First-principles data

Formula & Space group & Case & Functional & Remark & Result \\
\hline
BaCaLa & P4/nmm, #129 & neutral lanthanum-site vacancy, supercell of 24 atoms & r2SCAN+SOC & - & electronic DOS in a window of about ±0.4 eV centered on the Fermi energy 1.390 states/eV per atom \\
Ta5Nb2C7 & R-3m & B substituting for C (site 2 of 4), 14.3% B & LDA (VWN) & - & electronic DOS in a window of about ±0.4 eV centered on the Fermi energy 0.334 states/eV per atom \\
Cr2MnPd9 & P4/mmm & Cu substituting for Pd (site 3 of 4), 1 in 36 & EV93 & - & electronic DOS in a window of about ±0.4 eV centered on the Fermi energy 1.206 states/eV per atom; spin polarisation in the vicinity of the Fermi level 38.65 %; largest atomic spin magnetic moment 3.997 μB \\
NaCl-type gallium monotelluride & - & - & DFT-LDA & - & electronic DOS in a window of about ±0.4 eV centered on the Fermi energy 0.367 states/eV per atom \\
CaCu$_{3}$S$_{3}$ & R-3, #148 & magnesium on the calcium site, 1 out of 4 & HSE06 hybrid DFT & - & electronic DOS in a window of about ±0.4 eV centered on the Fermi energy 0.463 states/eV per atom \\
L12 Ni3Ge & Pm-3m & Pt substituting for Ge, 1 in 8 & HSE06 hybrid DFT & - & electronic DOS in a window of about ±0.4 eV centered on the Fermi energy 0.604 states/eV per atom \\
AgBiCu$_{4}$ & F-43m, #216 & platinum on the silver site, 1 out of 4 & DFT-LDA & doubtful & electronic DOS in a window of about ±0.4 eV centered on the Fermi energy 0.284 states/eV per atom \\
BaGe$_{2}$LaRu$_{2}$ & P4mm, #99 & neutral germanium-site vacancy (site 2 of 2), supercell of 24 atoms & HSE06 hybrid DFT & - & electronic DOS in a window of about ±0.4 eV centered on the Fermi energy 0.519 states/eV per atom \\
Sn$_{3}$Zr$_{5}$ & P6$_{3}$/mcm, #193 & aluminum on the tin site, 1 out of 12 & DFT-LDA & - & electronic DOS in a window of about ±0.4 eV centered on the Fermi energy 0.659 states/eV per atom \\
HfPt$_{9}$Sc$_{2}$ & P4/mmm, #123 & neutral platinum-site vacancy (site 4 of 4), supercell of 24 atoms & r2SCAN meta-GGA & - & electronic DOS in a window of about ±0.4 eV centered on the Fermi energy 0.488 states/eV per atom \\
HfPt$_{2}$Si$_{2}$ & I4/mmm, #139 & neutral hafnium-site vacancy, supercell of 25 atoms & AM05 & - & electronic DOS in a window of about ±0.4 eV centered on the Fermi energy 0.530 states/eV per atom \\
Al$_{2}$Cu$_{2}$IrPdTi$_{2}$ & P-4m2, #115 & iron on the palladium site, 1 out of 4 & vdW-DF2 & - & electronic DOS in a window of about ±0.4 eV centered on the Fermi energy 0.604 states/eV per atom \\
Au4Ag3Cd2 & C2/m & - & optB88-vdW & doubtful & electronic DOS in a window of about ±0.4 eV centered on the Fermi energy 0.260 states/eV per atom \\
Cu$_{4}$GaY & Cmmm, #65 & neutral yttrium self-interstitial, supercell of 36 atoms & DFT (PBEsol) & - & electronic DOS in a window of about ±0.4 eV centered on the Fermi energy 0.436 states/eV per atom \\
Al$_{2}$BaPt & R3m, #160 & - & r2SCAN+SOC & - & electronic DOS in a window of about ±0.4 eV centered on the Fermi energy 0.644 states/eV per atom \\
YZrZn4 & F-43m & neutral Y vacancy, 24-atom cell & DFT (PBEsol) & - & electronic DOS in a window of about ±0.4 eV centered on the Fermi energy 0.784 states/eV per atom \\
AuCu$_{4}$Rh & F-43m, #216 & neutral antisite copper on the rhodium sublattice, supercell of 24 atoms & HLE17 & - & electronic DOS in a window of about ±0.4 eV centered on the Fermi energy 0.348 states/eV per atom \\
Hf$_{3}$OZr & P1, #1 & neutral zirconium-site vacancy (12-fold site), supercell of 30 atoms & r2SCAN meta-GGA & - & electronic DOS in a window of about ±0.4 eV centered on the Fermi energy 0.569 states/eV per atom \\
Au$_{6}$CaGe$_{2}$ & P4/mmm, #123 & neutral calcium self-interstitial, supercell of 36 atoms & N12 & - & electronic DOS in a window of about ±0.4 eV centered on the Fermi energy 0.314 states/eV per atom \\
Al$_{2}$C$_{2}$CrHf$_{3}$ & P3m1, #156 & neutral nitrogen interstitial, supercell of 32 atoms & DFT (PBEsol) & - & electronic DOS in a window of about ±0.4 eV centered on the Fermi energy 0.443 states/eV per atom; total spin magnetic moment of the cell 0.000 μB; largest atomic spin magnetic moment 0.000 μB \\
güggenite (Cu$_{2}$MgO$_{3}$) & - & aluminum on the magnesium site, 1 out of 8 & HSE06 hybrid DFT & doubtful: the cells may differ in a second way, such as a distortion that only some of them made, so their differences needn't come from the stated change & electronic DOS in a window of about ±0.4 eV centered on the Fermi energy 0.229 states/eV per atom \\
W9SnPt17 & Imm2 & - & rMS-RPBEl & - & electronic DOS in a window of about ±0.4 eV centered on the Fermi energy 0.540 states/eV per atom \\
NbPd$_{3}$Zn$_{2}$ & P4/mmm, #123 & - & HISS & - & electronic DOS in a window of about ±0.4 eV centered on the Fermi energy 0.319 states/eV per atom \\
Cu$_{3}$Ga$_{4}$La & P4/mmm, #123 & neutral copper-site vacancy (5-fold site), supercell of 32 atoms & DFT (PBEsol) & - & electronic DOS in a window of about ±0.4 eV centered on the Fermi energy 0.442 states/eV per atom \\
Sb$_{2}$TaZr$_{5}$ & C2/c, #15 & neutral tantalum-site vacancy, supercell of 32 atoms & r2SCAN meta-GGA & - & electronic DOS in a window of about ±0.4 eV centered on the Fermi energy 0.889 states/eV per atom \\
NiAs-type molybdenum mononitride & - & - & HSE06 hybrid DFT & - & electronic DOS in a window of about ±0.4 eV centered on the Fermi energy 0.374 states/eV per atom \\
Ti2NiAu & P4mm & Pd substituting for Ni, 1 in 8 & r2SCAN meta-GGA & - & electronic DOS in a window of about ±0.4 eV centered on the Fermi energy 0.813 states/eV per atom \\
Ti4Nb3Pd & Pmmm & neutral Nb vacancy (8-fold site), 32-atom cell & HSE06 hybrid DFT & - & electronic DOS in a window of about ±0.4 eV centered on the Fermi energy 0.985 states/eV per atom \\
Ir5Rh3 & Cmmm & - & SG4 & - & electronic DOS in a window of about ±0.4 eV centered on the Fermi energy 1.099 states/eV per atom \\
Ge$_{2}$IrSr & C2/c, #15 & calcium on the strontium site, 1 out of 8 & HSE06 hybrid DFT & - & electronic DOS in a window of about ±0.4 eV centered on the Fermi energy 0.372 states/eV per atom \\
6H-BaFeO$_{3}$ & - & silver on the iron site (site 1 of 2), 1 out of 6 & r2SCAN meta-GGA & - & electronic DOS in a window of about ±0.4 eV centered on the Fermi energy 0.083 states/eV per atom; spin polarisation in the vicinity of the Fermi level -34.84 %; total spin magnetic moment of the cell 17 μB; largest atomic spin magnetic moment 3.852 μB \\
C$_{7}$GeSi$_{7}$Sn & R3m, #160 & - & rMS-RPBEl & - & electronic DOS in a window of about ±0.4 eV centered on the Fermi energy 0.089 states/eV per atom \\